First-principles data

Fe8Ga2Si (C2/m), (51-1) slab
functional: r2SCAN
vacuum work function: 4.70 eV

lead dioxide (PbO2) (Pnma)
functional: r²SCAN+rVV10
remark: only rough, in a semimetal
ratio of the two largest principal plasma energies (smaller/larger): 0.90

ZnZrCl6 (P-31c)
functional: r²SCAN+rVV10
ρ: 3.09 g/cc
decomposition energy (negative if stable): 8 meV atom⁻¹
E_coh: 3.82 eV/atom

CdGa4Sb4Se (R3m)
functional: r2SCAN
ρ: 5.51 g/cc
decomposition energy (negative if stable): 7 meV atom⁻¹
E_coh: 2.85 eV/atom

ZnBe3Te4 (P-43m)
functional: Boltzmann equation in r²SCAN+rVV10
max-to-min anisotropy ratio of the phonon thermal conductivity at 300 K from r²SCAN BTE calculations: 1.00
lowest principal lattice thermal conductivity at 300 K from the phonon Boltzmann equation with r2SCAN force constants: 26.14 W/(m K)
mean relative phonon linewidth at 300 K (dispersion-corrected r2SCAN): 0.4 %
Tr(κL)/3 at 300 K from DFT (r2SCAN) and the Boltzmann transport equation: 26.14 W/(m K)

MoRh5 (P-62m)
functional: r2SCAN
theoretical energy gap: 0.00 eV

La3Hg13 (Amm2)
functional: r2SCAN
energy width of the hyperbolic regime: 0.00 eV
C* value in CIELAB colour space: 4
perceptual lightness L*: 80
color coordinate a*: 3
b* value: 2
smallest eigenvalue of the plasma frequency tensor: 3.10 eV

magnesium tetraboride (MgB4) (Pnma)
functional: r2SCAN
modulus of elasticity in shear: 120 GPa
modulus of elasticity: 289 GPa